| Crystal | Case | Method | Remark | Result |
|---|---|---|---|---|
| amorphous Si3N4 with 4.3 NH2 and 4.3 NH per nm² | RuO4 adsorbed on a full inhibitor layer of pivalic acid (bound by tBuCOOH + NH2* → C5H9O2* + NH3; 3.4 per nm²), 1.16 nm² cell | r²SCAN+rVV10 | its electronic state is in doubt; one patch of a glass that a learned potential made; the slab has a lower form | shortest distance from the molecule's Ru to an inhibitor's H 3.11 Å; height of the precursor's Ru above the undisturbed layer's top heavy atom 1.7 Å; net Bader charge of the adsorbed molecule -0.13 e |
| amorphous InGaZnO_x (In/Ga/Zn molar ratio 5/1/6) | In atom (bonded to 6 O at 2.10 to 2.37 Å), defect-free, quenched sample 1 | HSE06 on r²SCAN geometries | such values missed their lab check, which had only other elements; a learned potential made the glass | quadrupole coupling C_Q of ¹¹⁵In -161 MHz |